Calculated properties

compound	space group	system	functional	result
In2Al2P3As	R3m	-1% uniaxial strain along [0001]	DD-RSH-CAM	computed minimum vertical band gap 1.856 eV
TiVSi<sub>2</sub> (titanium vanadium silicide)	No. 10	-	PBEsol	N(E) within ~0.2 eV of E<sub>F</sub> 0.705 states/eV per atom; Fermi velocity averaged over the Fermi surface 3.487 10⁵ m/s; G<sub>VRH</sub> 53.80 GPa; modulus of elasticity (Hill average) 144.9 GPa; ν<sub>H</sub> 0.346; v<sub>L</sub> (polycrystal) 6.894 km/s